Computed values

According to PBE0-D3(BJ)//ωB97X-D3(BJ), the gas-phase ion-pair formation e⁻ + Al(SiH3)Cl → AlCl⁺ + SiH3⁻ + e⁻ (remark: not checked against measurements) has a reaction threshold energy from thermochemistry at 0 K of 8.98 eV.

According to scalar-relativistic r2SCAN, an isolated pair of neutral Tl and Bi atoms (lowest electronic state found, classical scattering by the repulsive part of the potential, Bi striking Tl at rest, by laboratory energy) (remark: not checked against measurements) has a nuclear contribution to the stopping cross section at 202 eV of 641 eV Å², a nuclear contribution to the stopping cross section at 607 eV of 1300 eV Å², a nuclear contribution to the stopping cross section at 2023 eV of 2580 eV Å² and a nuclear contribution to the stopping cross section at 6068 eV of 4430 eV Å².

At the HSE06 (partly with r2SCAN force constants) + T-matrix and Boltzmann transport level, Co incorporated on the Si sublattice (Co_Si) in 3C-carborundum (F-43m, No. 216) (defect charge +1, carrier-phonon scattering not included) (remark: the same calculation in r2SCAN missed its lab check on dopants that give free carriers; the defect's scattering is probably a little low; may not be converged in the phonon mesh; from a small supercell, whose images affect the defect strongly) shows a threshold defect concentration (10% decrease in lattice thermal conductivity κ_lat, 300 K) of 6e+18 cm⁻³ and a threshold defect concentration (50% decrease in lattice thermal conductivity κ_lat, 300 K) of 1.2e+20 cm⁻³.

According to r2SCAN meta-GGA, a Ga atom (bonded to 4 O; to 5 O without the defect; 2.17 Å from the defect) at an O vacancy holding one H (charge -1; as H on metal; the missing O was bonded to 3 Ga; nearest metals Ga at 1.8 Å, Ga at 1.9 Å, Ga at 2.2 Å, Ga at 3.3 Å and Ga at 3.9 Å) in amorphous oxide of In and Ga in the atomic ratio 1:5 (remark: not checked against measurements; a learned potential made the glass; metals trap two of the electrons, and in HSE06 such forms are almost never as stable as charge +1; without the cell's charged background, about 0.2 eV higher per unit of positive charge; with the core hole its sign may differ) has a Ga 1s binding energy shift in the initial-state approximation, relative to the Ga mean in the pristine film of 0.26 eV and a change in the atom's initial-state Ga 1s binding energy on introducing the defect of 0.46 eV.